DFT results

| Crystal | Symmetry | System | Functional | Remark | Result |
|---|---|---|---|---|---|
| CsRb3H4 | Pm-3m | -0.75% uniaxial strain along [110] | PBEsol | - | elastic strain energy 0.115 meV per atom; axial stress under uniaxial loading (tensile positive) -0.142 GPa |
| Ga2SiTe | P3m1, no. 156 | +1% biaxial strain in the (0001) plane | LDA | - | elastic strain energy 2.254 meV per atom; average in-plane stress (tensile positive) 1.402 GPa |
| Cs2S3 | Cmc21, no. 36 | +1% biaxial strain in the (010) plane | PBEsol | - | elastic strain energy 0.130 meV per atom; average in-plane stress (tensile positive) 0.153 GPa |
| ordered Ge0.75Si0.25O2 | P2/m, no. 10 | +2.4% biaxial strain in the (010) plane, other dimensions held | rigid-ion Morse (force field) | - | elastic strain energy 18.41 meV per atom; average in-plane stress (tensile positive) 12.36 GPa |
| Ti3Hf2C2N3 | I4/mmm, no. 139 | +0.8% biaxial strain in the (001) plane | PET-OMat-S (machine-learned potential) | - | elastic strain energy 2.373 meV per atom; average in-plane stress (tensile positive) 4.283 GPa |
| Si2GeO6 | C2, no. 5 | +2.4% biaxial strain in the (001) plane | PET-OMat-S (machine-learned potential) | - | elastic strain energy 3.926 meV per atom; average in-plane stress (tensile positive) 1.853 GPa |
| MnMoGe2 | P21, no. 4 | +2% biaxial strain in the (001) plane, other dimensions held | MACE-MPA-0 (machine-learned potential) | - | elastic strain energy 9.370 meV per atom; average in-plane stress (tensile positive) 4.786 GPa |
| CrNi3 | R-3m | -3.6% biaxial strain in the (0001) plane | PET-OMat-S (machine-learned potential) | - | elastic strain energy 46.02 meV per atom; average in-plane stress (tensile positive) -20.25 GPa |
| In2BAs3 | P3m1, no. 156 | -1% uniaxial strain along [0001] | MACE-MPA-0 (machine-learned potential) | - | elastic strain energy 0.737 meV per atom; axial stress under uniaxial loading (tensile positive) -0.970 GPa |
| TiSi2C3 | P3m1, no. 156 | +3% uniaxial strain along [0001] | PET-OMat-S (machine-learned potential) | - | elastic strain energy 11.14 meV per atom; axial stress under uniaxial loading (tensile positive) 10.51 GPa |
| alpha-WO3 | P4/nmm, no. 129 | -1.5% biaxial strain in the (100) plane, other dimensions held | PBE+SOC | doubtful: it includes the strain energy of another functional's geometry | elastic strain energy 17.69 meV per atom |
| ordered Mg0.5Cd0.5Te | P3m1, no. 156 | -3% uniaxial strain along [11-20] | PET-MAD-S 1.6 (machine-learned potential) | - | elastic strain energy 3.452 meV per atom; axial stress under uniaxial loading (tensile positive) -1.068 GPa |
| ordered Mg0.25Zn0.75O | I-42m, no. 121 | +2.4% biaxial strain in the (001) plane, other dimensions held | AM05 | - | elastic strain energy 12.13 meV per atom; average in-plane stress (tensile positive) 6.210 GPa |
| ordered Ta0.5Nb0.5As0.5P0.5 | Cm, no. 8 | -0.75% biaxial strain in the (010) plane | SevenNet-l3i5 (machine-learned potential) | - | elastic strain energy 1.511 meV per atom; average in-plane stress (tensile positive) -1.911 GPa |
| ordered Ga0.75Al0.25N | P3m1, no. 156 | +1.6% uniaxial strain along [0001] | GFN1-xTB (tight binding) | - | elastic strain energy 1.774 meV per atom; axial stress under uniaxial loading (tensile positive) 2.739 GPa |
| ordered TiPtGe0.5Si0.5 | R3m, no. 160 | -1% biaxial strain in the (11-20) plane | PET-MAD-S 1.6+D3(BJ) (machine-learned potential) | - | elastic strain energy 3.366 meV per atom; average in-plane stress (tensile positive) -3.142 GPa |